η-Sn4Au [Ccce], uniaxial strain ε = -0.8% along [001] by r2SCAN+SOC => density of states within about 0.2 eV of the Fermi level 0.411 states/eV per atom, energy relative to the unstrained cell 0.369 meV/atom, uniaxial stress, positive in tension -0.588 GPa
LiSeO3F [C2/m] by MS-B86bl (remark: doubtful: it includes the strain energy of another functional's geometry) => formation energy -1.2 eV/atom
CoAsS4 [C2/m] by HSEsol => calculated smallest direct gap 1.091 eV
Zn4CdS4Te [R3m] by Stillinger-Weber (force field) (remark: without LO-TO splitting) => highest zone-center phonon 447 cm-1